Simulation summary

aqueous [Cu(HSO4)(H2O)5]⁺, octahedral, doublet, ligand bound by 1 sulfuryl O, protonated at sulfuryl O; ligand, in any protonation state: sulfate by ωB97M-V/SMD//B3LYP-D4 with no outer waters => Wiberg bond order from Cu to the ligand's sulfuryl O 0.20, lowest Wiberg bond order from Cu to water 0.05, highest Wiberg bond order from Cu to water 0.20
water-solvated [Cu(SO$_{4}$)(H$_{2}$O)$_{5}$] complex, octahedral, doublet, ligand bound by 1 sulfuryl O; ligand, in any protonation state: sulfate by ωB97M-V/SMD//B3LYP-D4 with no outer waters => Wiberg bond order from Cu to the ligand's sulfuryl O 0.24, lowest Wiberg bond order from Cu to water 0.07, highest Wiberg bond order from Cu to water 0.18